Computed values

HfV2Rh9 (space group P-3m1), +1.6% biaxial strain in the (0001) plane / r2SCAN / lowest optical phonon at the zone centre (negative if imaginary) 73.28 cm⁻¹
tetragonal CuPb2O2F2 (space group I4/mmm), lattice fixed to that of Ba2CuO2F2 / HSE06 / lowest optical phonon at the zone centre (negative if imaginary) -104.3 cm⁻¹
tetragonal NaCs2AsBrCl5 (space group I4mm) / r2SCAN-L / electron effective mass 0.59 m_e
tetragonal Ga2MgGeN4 (space group I-42m) / r2SCAN / volume 11.5 Å³/atom